Computed values

crystal & space group & theory & result \\
\hline
hexagonal AgLa3SiTe7 & P63, hexagonal & r2SCAN+rVV10 shifted to the HSE06 gap & refractive index extrapolated to infinite wavelength 3.09; ε∞ 9.52; real refractive index (589 nm) 3.73; birefringence in the long-wavelength limit 0.064; refractive-index anisotropy at 589 nm 0.125; direct-transition absorption onset at α = 1 × 10⁴ cm⁻¹ 2.00 eV \\
orthorhombic PbBa2 & Pnma, orthorhombic & r2SCAN shifted to the HSE06 gap + spin-orbit coupling & refractive index extrapolated to infinite wavelength 4.39; ε∞ 19.3; real refractive index (589 nm) 3.20; birefringence in the long-wavelength limit 0.298; refractive-index anisotropy at 589 nm 0.277; direct-transition absorption onset at α = 1 × 10⁴ cm⁻¹ 0.33 eV \\
rhombohedral RbCsHCl & R3m, rhombohedral & r2SCAN+rVV10 shifted to the HSE06 gap & refractive index extrapolated to infinite wavelength 1.60; ε∞ 2.57; real refractive index (589 nm) 1.63; birefringence in the long-wavelength limit 0.004; refractive-index anisotropy at 589 nm 0.005; νd 28 \\
Ba4CaCu2Fe4F28 & C2 & r2SCAN+U shifted to the HSE06 gap & refractive index extrapolated to infinite wavelength 1.69; ε∞ 2.85; real refractive index (589 nm) 1.32; birefringence in the long-wavelength limit 0.062; refractive-index anisotropy at 589 nm 0.643; direct-transition absorption onset at α = 1 × 10⁴ cm⁻¹ 2.02 eV \\
orthorhombic SnCaBa & Pnma, orthorhombic & r2SCAN shifted to the HSE06 gap & refractive index extrapolated to infinite wavelength 3.74; ε∞ 14.0; real refractive index (589 nm) 3.55; birefringence in the long-wavelength limit 0.134; refractive-index anisotropy at 589 nm 0.453; direct-transition absorption onset at α = 1 × 10⁴ cm⁻¹ 0.70 eV \\
C9H14F5PSe & P-1 & r2SCAN+rVV10 shifted to the HSE06 gap & refractive index extrapolated to infinite wavelength 1.67; ε∞ 2.80; real refractive index (589 nm) 1.70; birefringence in the long-wavelength limit 0.118; refractive-index anisotropy at 589 nm 0.133; νd 33 \\
tetragonal Cd3Mg2TeS4 & I-4m2, tetragonal & r2SCAN+rVV10 shifted to the HSE06 gap & refractive index extrapolated to infinite wavelength 2.28; ε∞ 5.21; real refractive index (589 nm) 2.46; birefringence in the long-wavelength limit 0.019; refractive-index anisotropy at 589 nm 0.019; direct-transition absorption onset at α = 1 × 10⁴ cm⁻¹ 2.02 eV \\
tetragonal TcNa2CsO4 & I-42m, tetragonal & r2SCAN shifted to the HSE06 gap & refractive index extrapolated to infinite wavelength 1.80; ε∞ 3.26; real refractive index (589 nm) 1.86; birefringence in the long-wavelength limit 0.014; refractive-index anisotropy at 589 nm 0.025; νd 16 \\
orthorhombic Co3Cs2S4 & Ibam, orthorhombic & r2SCAN shifted to the HSE06 gap & refractive index extrapolated to infinite wavelength 2.19; ε∞ 4.79; real refractive index (589 nm) 2.32; birefringence in the long-wavelength limit 0.239; refractive-index anisotropy at 589 nm 0.336; νd 9.3 \\
monoclinic TaSmO4 & P2/c, monoclinic & r2SCAN shifted to the HSE06 gap & refractive index extrapolated to infinite wavelength 2.04; ε∞ 4.15; real refractive index (589 nm) 2.07; birefringence in the long-wavelength limit 0.119; refractive-index anisotropy at 589 nm 0.129; νd 43 \\
monoclinic UBaBr6 & Cc, monoclinic & r2SCAN+rVV10 shifted to the HSE06 gap & refractive index extrapolated to infinite wavelength 1.79; ε∞ 3.20; real refractive index (589 nm) 1.82; birefringence in the long-wavelength limit 0.039; refractive-index anisotropy at 589 nm 0.045; νd 31 \\
monoclinic Cd2Rb2Se2S & C2/m, monoclinic & r2SCAN+rVV10 shifted to the HSE06 gap & refractive index extrapolated to infinite wavelength 2.18; ε∞ 4.75; real refractive index (589 nm) 2.35; birefringence in the long-wavelength limit 0.086; refractive-index anisotropy at 589 nm 0.136; direct-transition absorption onset at α = 1 × 10⁴ cm⁻¹ 2.41 eV \\
rhombohedral BiSb3Te6 & R3m, rhombohedral & r2SCAN+rVV10 shifted to the HSE06 gap & refractive index extrapolated to infinite wavelength 5.82; ε∞ 33.9; real refractive index (589 nm) 6.13; birefringence in the long-wavelength limit 0.459; refractive-index anisotropy at 589 nm 1.783; direct-transition absorption onset at α = 1 × 10⁴ cm⁻¹ 0.72 eV \\
monoclinic C8H8O3 & Cc, monoclinic & r2SCAN+rVV10 shifted to the HSE06 gap & refractive index extrapolated to infinite wavelength 1.77; ε∞ 3.12; real refractive index (589 nm) 1.82; birefringence in the long-wavelength limit 0.436; refractive-index anisotropy at 589 nm 0.522; νd 17 \\
monoclinic Cs4HBr2Cl & P2/m, monoclinic & r2SCAN+rVV10 shifted to the HSE06 gap & refractive index extrapolated to infinite wavelength 1.62; ε∞ 2.62; real refractive index (589 nm) 1.65; birefringence in the long-wavelength limit 0.004; refractive-index anisotropy at 589 nm 0.005; νd 31 \\
K3V(O2)4 & I-42m & r2SCAN shifted to the HSE06 gap & refractive index extrapolated to infinite wavelength 1.75; ε∞ 3.08; real refractive index (589 nm) 1.79; birefringence in the long-wavelength limit 0.042; refractive-index anisotropy at 589 nm 0.034; νd 25 \\
monoclinic Li2CoC2O6 & P21/c, monoclinic & r2SCAN+U shifted to the HSE06 gap & refractive index extrapolated to infinite wavelength 1.53; ε∞ 2.34; real refractive index (589 nm) 1.55; birefringence in the long-wavelength limit 0.077; refractive-index anisotropy at 589 nm 0.080; νd 52 \\
C12H14O4Zn & Cc & r2SCAN+rVV10 shifted to the HSE06 gap & refractive index extrapolated to infinite wavelength 1.65; ε∞ 2.73; real refractive index (589 nm) 1.67; birefringence in the long-wavelength limit 0.068; refractive-index anisotropy at 589 nm 0.072; νd 61 \\
trigonal InMgBiBr6 & P-31c, trigonal & r2SCAN shifted to the HSE06 gap + spin-orbit coupling & refractive index extrapolated to infinite wavelength 2.20; ε∞ 4.85; real refractive index (589 nm) 2.58; birefringence in the long-wavelength limit 0.028; refractive-index anisotropy at 589 nm 0.037; direct-transition absorption onset at α = 1 × 10⁴ cm⁻¹ 2.15 eV \\
triclinic V2ZrMgO6 & P1, triclinic & r2SCAN+U shifted to the HSE06 gap & refractive index extrapolated to infinite wavelength 2.12; ε∞ 4.48; real refractive index (589 nm) 2.20; birefringence in the long-wavelength limit 0.076; refractive-index anisotropy at 589 nm 0.088; νd 13 \\
C11H15Cl2NO6 & P-1 & r2SCAN+rVV10 shifted to the HSE06 gap & refractive index extrapolated to infinite wavelength 1.78; ε∞ 3.19; real refractive index (589 nm) 1.91; birefringence in the long-wavelength limit 0.395; refractive-index anisotropy at 589 nm 0.496; direct-transition absorption onset at α = 1 × 10⁴ cm⁻¹ 2.38 eV \\
BaTiF6 & R-3m & r2SCAN shifted to the HSE06 gap & refractive index extrapolated to infinite wavelength 1.59; ε∞ 2.53; real refractive index (589 nm) 1.60; birefringence in the long-wavelength limit 0.028; refractive-index anisotropy at 589 nm 0.029; νd 57 \\
monoclinic CoBe2BaF8 & C2/m, monoclinic & r2SCAN+U shifted to the HSE06 gap & refractive index extrapolated to infinite wavelength 1.43; ε∞ 2.04; real refractive index (589 nm) 1.43; birefringence in the long-wavelength limit 0.014; refractive-index anisotropy at 589 nm 0.015; νd 100 \\
Tl2PaF7 & C2/c & r2SCAN shifted to the HSE06 gap & refractive index extrapolated to infinite wavelength 1.80; ε∞ 3.23; real refractive index (589 nm) 1.83; birefringence in the long-wavelength limit 0.047; refractive-index anisotropy at 589 nm 0.052; νd 31 \\